First-principles data

Compound; Space group; Case; Method; Azimuthally averaged tensile surface stress [N/m]
C14H20CuN4O12Zn; P-1; (100) surface, ending in O over H and HO; r2SCAN+rVV10; 0.1